Calculated properties

Compound & Space group & System & Theory & Remark & Result \\
\hline
bare NiSi(010), in the setting Pnma, whose b is the shortest axis & - & surface Ni atom (bonded to 4 Si, and to C of the adsorbate; 0.2 Å above the adsorbate-free surface's top heavy atom) beside reacted Cr(CO)6 (split into C5CrO5 (on Ni and Si) and CO (on Ni)), coverage 0.89 per nm² & PBEsol ΔSCF on r²SCAN+rVV10 geometries & its lab check passed, but had no case like this; the thin slab distorts; the surface is metastable, as it has a lower form; its calibration, in a metal, may not carry over; other products may be lower & Fermi-referenced Ni 2p3/2 XPS binding energy calibrated to a single measured peak 853.68 eV \\
reaction Ru(CH3NC(CH3)NCH2)(Me-amd)* → Ru(Me-amd)* + CH3NC(CH3)NCH2* on Ru(10-11) & - & Me-amd: N,N'-dimethylacetamidinate & harmonic transition-state theory on RPBE//rev-vdW-DF2 & the barrier may be too low, as DFT didn't follow the whole path & log10 of the forward rate coefficient in s⁻¹ at 200 °C 5.0; log10 of the forward rate coefficient in s⁻¹ at 300 °C 6.8; log10 of the forward rate coefficient in s⁻¹ at 400 °C 8.0; log10 of the reverse rate constant in s⁻¹ at 300 °C, per site at unit coverages 1.9 \\
gas-phase dissociation ZnF(acac)⁻ → ZnF⁻ + acac & - & acac: acetylacetonato & ωB97M-V//ωB97X-D3(BJ) & not checked against measurements & reaction energy for dissociation at 0 K 2.60 eV \\
RhAl & Pm$\bar{3}$m, no. 221 & freestanding [111]-oriented nanowire, 0.96 nm in diameter,, longitudinal transport at 300 K, one 28-atom Al$_{14}$Rh$_{14}$ unit per period & r2SCAN & not checked against measurements & Sharvin conductance at a Fermi-level offset of -0.2 eV 2.40 G₀; Sharvin conductance at a Fermi-level offset of -0.1 eV 3.89 G₀; Sharvin conductance at a Fermi-level offset of +0.1 eV 3.12 G₀; Sharvin conductance at a Fermi-level offset of +0.2 eV 3.88 G₀ \\
a-Al$_{2}$O$_{3}$ with an OH site density of 7.2 sites/nm² & - & reaction [C2H3O2]* + MoCp2H2 → H* + [C2H3O2]MoH(C5H5)2* (MoCp2H2 = bis(cyclopentadienyl)dihydridomolybdenum) at a full inhibitor layer of acetic acid (bound by AcOH + OH* → C2H3O2* + H2O; 5.4 per nm²), less one molecule per cell,, 1.11 nm² supercell & r²SCAN+rVV10 & not checked against measurements; one patch of a glass that a learned potential made; the reference layer relaxed to a lower form; the slab has a lower form & reaction energy with the products still adsorbed, referenced to the separated reactants 1.24 eV \\
β-Si3N4(0001) with 6.0 NH2 and 6.0 NH per nm² & - & N atom (in ClH7HfN3Si; bonded to 2 H, Si and Hf) of the adsorbed product of the step Hf-N-H* + SiH2Cl2 → Hf-N-SiH2Cl* + HCl (earlier: HfCl4 binds at N-H and loses Cl as HCl, then NH3 replaces the grafted group's Cl with NH2, releasing HCl (three times)), coverage 0.67 per nm² & r²SCAN ΔSCF on r²SCAN+rVV10 geometries & its lab check passed, but had no case like this; the product may have lower forms & N 1s binding energy (referenced to the vacuum level of the adsorbate-free surface, calibrated to one measured line) 401.99 eV; N 1s CLS relative to the substrate component 1.57 eV; initial-state contribution to the substrate-referenced nitrogen 1s binding-energy shift 0.63 eV; final-state component of the N 1s CLS (referenced to the substrate line) 0.94 eV \\
substrate-free Hf$_{0.5}$Zr$_{0.5}$O$_{2}$ film with a thickness of 5 cation layers, cut parallel to the (111) plane of the polar Pca21 crystal & - & polar axis c, Hf and Zr in alternate planes, at +3% biaxial strain, with 1 × (OH⁻ added on the positive face and H⁺ added on the negative face) per 48 Å² cell & LDA on r²SCAN+rVV10 geometries & not checked against measurements & E$_{bulk}$(parent crystal, same strain) − E$_{bulk}$(monoclinic P21/c, unstrained) 138.3 meV per cation \\
α-cristobalite SiO$_{2}$(101) with 4.9 Q³ silanols/nm² & - & N atom (in C3H10N, which has no bond to the surface; bonded to 2 H and 2 C; donating 2 H bonds to O) of reacted HNEtMe (turned into C3H10N (with H from the slab, with no bond to the surface)), adsorbed at an areal density of 0.61/nm² & r²SCAN+rVV10 & other products may be lower & shortest N–H bond length 1.02 Å; longest N–H bond length 1.12 Å; shortest N–C bond length 1.47 Å; longest N–C bond length 1.49 Å; H···O length of the shortest donated hydrogen bond 1.43 Å; vertical distance above the highest heavy atom of the adsorbate-free surface 1.3 Å \\
the reaction TiNI3* → TiI3* + N* on N/Ti-terminated TiN(100) & - & - & optB88-vdW//rev-vdW-DF2 & this method puts whole depositions too far uphill & reaction energy E$_{rxn}$, non-interacting separate adsorbates 2.59 eV \\
amorphous oxide with a metal composition of In:Ga:Zn = 3:2:1 & - & O atom (bonded to 1 In, 1 Ga and 2 Zn at 1.79 to 2.26 Å), pristine, quenched model 1 & r²SCAN with semicore states & such values missed their lab check; a learned potential made the glass; the sign means little, as η is near 1 & ¹⁷O quadrupole coupling C_Q (eQV_zz/h) -2.50 MHz \\
wurtzite AlN with Sc on 25% of the cation sites & - & (0001) film at 0% biaxial strain, one quasi-random Al36Sc12N48 cell, uniform polarization reversal through the layered hexagonal structure & LDA & not checked against measurements & polarisation switching barrier 236.5 meV per formula unit; ΔE between final and initial polarization states, E$_{final}$ − E$_{initial}$, with dopants kept on their original sites 3.6 meV per formula unit \\
gaseous CrCl2 & - & name: chromium dichloride & r²SCAN-D4//ωB97X-D3(BJ) & not checked against measurements & adiabatic IE 9.33 eV; EA_vert 2.21 eV; AEA 2.55 eV \\
amorphous Ga$_{2}$O$_{3}$ (a-Ga$_{2}$O$_{3}$) & - & Ga atom (bonded to 4 O at 1.81 to 1.89 Å), pristine, quenched model 1 & LAK on r²SCAN geometries & such values missed their lab check; a learned potential made the glass & C_Q(⁷¹Ga) 19.3 MHz \\
gas-phase dissociative ionization e⁻ + MoOCl(OtBu) → MoCl(OtBu) + O⁺ + 2 e⁻ & - & - & B2GP-PLYP-D3(BJ)//ωB97X-D3(BJ) & not checked against measurements & thermodynamic threshold energy at 0 K 20.61 eV \\
(Mg, Ti)-codoped w-AlN with Mg on 8.33% and Ti on 8.33% of cation sites & - & 0 GPa, Al$_{40}$Mg$_{4}$Ti$_{4}$N$_{48}$ quasirandom supercell, single configuration & LDA & not checked against measurements & cell parameter a 3.131 Å; lattice parameter c 4.941 Å \\
BuOH adsorbed on bare θ-TaN(0001), ending in Ta & - & not dissociated, surface concentration 1.12E14 cm-2 & r²SCAN+rVV10 & the surface is metastable, as it has a lower form; at best metastable, as a reacted form is lower in r2SCAN+rVV10 & net charge of the adsorbed species by Bader partitioning -0.08 e; work function change upon adsorption -1.38 eV \\